optB88-vdW//rev-vdW-DF2 gives the reaction 2 AlH3(N(CH3)3)(g) + 2 WOCl4(g) → W(s) + WO2Cl2(g) + 2 AlCl3(g) + 2 N(CH3)3(g) + 3 H2(g) (remark: this method missed its lab check, putting depositions too far uphill) an electronic reaction energy ΔEr of -3.84 eV, a free energy of reaction, ΔGr, at 200 °C and a partial pressure of 1 bar for each gas of -6.51 eV, a free energy of reaction, ΔGr, at 300 °C and a partial pressure of 1 bar for each gas of -7.03 eV and a free energy of reaction, ΔGr, at 400 °C and a partial pressure of 1 bar for each gas of -7.55 eV.
r2SCAN ΔSCF gives F on O's site next to Y on Al's site in alpha-Al2O3 [R-3c] (charge -1, atom: Al with 1 F at 1.72 Å and 5 O at 1.85 to 1.97 Å, 1.7 Å from the defect) (remark: such values missed their lab check, which had only other elements) an EB(Al 2p) − EB(Al 2p, perfect crystal) of -0.38 eV, an Al 2p initial-state CLS vs. defect-free bulk of -0.21 eV and a final-state term of the Al 2p CLS (referenced to the defect-free bulk) of -0.17 eV.
binary-encounter-Bethe (BEB) theory on G0W0 levels//ωB97X-D3(BJ) gives gaseous AlMe3 (name: trimethylaluminium (TMA)) (remark: not checked against measurements) an E(σ_max) for electron-impact ionization of 66 eV.
r2SCAN+rVV10 on r2SCAN geometries predicts that an additional yttrium atom in an amorphous Si-rich SiN:H matrix with 13 atomic percent hydrogen (charge +3, Fermi level at mid-gap, mean over cells' lowest sites) (remark: not checked against measurements; the glass is a bond-switching model) has a dissolution energy relative to bulk Y of 0.96 eV and an E_sol (ref. free Y atom) of -3.37 eV.